Calculations on Pb substituting for Sc in GaO6Sc3 [R-3] (1 in every 12 substituted) with r2SCAN+rVV10 yield a substitutional energy of 8.24 eV.
Calculations on Sb substituting for Se (next to 1 Mg and 3 Zn) in MgSe2Zn [P3m1] (1 in every 18 substituted) with DFT (r2SCAN) yield a substitutional energy of 2.90 eV.